Simulation summary

SevenNet-0 (machine-learned potential) run on hexagonal Ag1 As2 Au1 Ba2 (P-6m2) finished: elastic constant C44 = 16.20 GPa, Poisson's ratio (Hill average) = 0.314, longitudinal speed of sound in a polycrystal = 3.146 km/s, transverse speed of sound in a polycrystal = 1.637 km/s, elastic Debye temperature = 178.5 K
MACE-MPA-0 (machine-learned potential) run on rhombohedral As1 Te2 Tl1 (R3m) finished: elastic constant C44 = 14.50 GPa, Poisson's ratio (Hill average) = 0.300, longitudinal speed of sound in a polycrystal = 2.536 km/s, transverse speed of sound in a polycrystal = 1.357 km/s, elastic Debye temperature = 142.6 K
PET-OMat-S (machine-learned potential) run on LaFe2Al (R-3m) finished: elastic constant C44 = 21.28 GPa, Poisson's ratio (Hill average) = 0.314, longitudinal speed of sound in a polycrystal = 4.458 km/s, transverse speed of sound in a polycrystal = 2.321 km/s, elastic Debye temperature = 287.4 K
DFT-PBEsol run on cubic Au1 In1 Mg1 (F-43m) finished: elastic constant C44 = 22.65 GPa, Drude plasma energy (mean over directions) = 7.509 eV, resistivity times mean free path, ρλ (mean over directions) = 9.960 10⁻¹⁶ Ω m², Poisson's ratio (Hill average) = 0.364, longitudinal speed of sound in a polycrystal = 3.479 km/s, transverse speed of sound in a polycrystal = 1.609 km/s
PET-MAD-S 1.6 (machine-learned potential) run on hexagonal C1 In1 Mo1 Ta1 (P-6m2) finished: elastic constant C44 = 80.55 GPa, Poisson's ratio (Hill average) = 0.306, longitudinal speed of sound in a polycrystal = 4.739 km/s, transverse speed of sound in a polycrystal = 2.507 km/s, elastic Debye temperature = 336.9 K
DFT-r2SCAN run on chalcopyrite MgGeP2 finished: elastic constant C44 = 51.33 GPa, Poisson's ratio (Hill average) = 0.288, longitudinal speed of sound in a polycrystal = 6.325 km/s, transverse speed of sound in a polycrystal = 3.451 km/s, elastic Debye temperature = 409.1 K
SevenNet-l3i5 (machine-learned potential) run on tetragonal Cd2 Hg1 S2 Te1 (I-4m2) finished: elastic constant C44 = 18.28 GPa, Poisson's ratio (Hill average) = 0.365, longitudinal speed of sound in a polycrystal = 3.271 km/s, transverse speed of sound in a polycrystal = 1.509 km/s, elastic Debye temperature = 163.6 K
SevenNet-0 (machine-learned potential) run on rhombohedral N1 Sc2 Sn1 (R-3m) finished: elastic constant C44 = 37.85 GPa, Poisson's ratio (Hill average) = 0.361, longitudinal speed of sound in a polycrystal = 6.012 km/s, transverse speed of sound in a polycrystal = 2.807 km/s, elastic Debye temperature = 364.2 K